Calculated properties

compound & space group & system & theory & remark & result \\
\hline
Si$_{30}$C$_{10}$O$_{55}$H$_{30}$ model of organosilicate glass (SiCOH) with a methyl-to-silicon ratio of 1:3 & - & one HF molecule, guest in the most stable position of one cell, its centre 2.62 Å from the nearest atom of the empty glass, nearest guest–host pair H–O at 1.67 Å & r2SCAN+rVV10 & not checked against measurements; the glass is a bond-switching model & ΔE$_{sol}$ (free gas → dissolved state, negative if exothermic) -0.56 eV; zero-point energy (ZPE) contribution to the energy of solution 0.07 eV \\
RuAl & Pm$\bar{3}$m & argon trapped by the aluminum vacancy, Ar next to 7 Al and 7 Ru, one Ru atom moved from its own site to a site of Al, including the vacancy's formation, Ar taken from Ar gas, removed Al referred to the pure element & r2SCAN+rVV10 on rescaled r2SCAN geometries & not checked against measurements & solution energy without ZPE correction 9.60 eV; solution energy including r2SCAN zero-point energy 9.63 eV \\
Nb$_4$N$_3$ & I4/mmm & Co$_{Nb}$ defect, most stable of the symmetry-inequivalent sites & optB86b-vdW on r2SCAN geometries & not checked against measurements & solution energy of Co relative to bulk Co and bulk Nb 2.62 eV \\
interstitially incorporated Sn in amorphous Al$_2$O$_3$ & - & charge state 0, averaged over the lowest-energy site in each cell & DD-PBE0 on r2SCAN geometries & not checked against measurements; a learned potential made the glass & solution energy relative to a free Sn atom 0.18 eV \\
fluorosilicate glass (SiOF) with 7% F (modelled as Si36F8O68) & - & one He atom, at one cell's lowest site, centred 3.17 Å from the nearest atom of the undisturbed glass, closest contact He to O 3.18 Å & r2SCAN on r2SCAN+rVV10 geometries & not checked against measurements; the glass is a bond-switching model & ΔE$_{sol}$ (free gas → dissolved state, negative if exothermic) -0.01 eV \\
amorphous silicon oxycarbide with 9% C and without H, containing one interstitial Mo atom & - & charge state q = +2, electron chemical potential at midgap, average over the cells' most stable sites & HSE06 on r2SCAN geometries & not checked against measurements; the glass is a bond-switching model & solution energy relative to a free Mo atom -0.73 eV \\
interstitially incorporated Li in amorphous Zn$_2$SiO$_4$ & - & charge state q = +1, electron chemical potential at midgap, average over the cells' most stable sites & DD-PBE0 on r2SCAN geometries & not checked against measurements; a learned potential made the glass & solution energy relative to a free Li atom -4.72 eV \\
isolated Li atom dissolved in low-density a-SiO$_2$ & - & charge state q = +1, electron chemical potential at midgap, average over the cells' most stable sites & DD-PBE0 on r2SCAN geometries & not checked against measurements; the glass is a bond-switching model & solution energy relative to a free Li atom -3.94 eV \\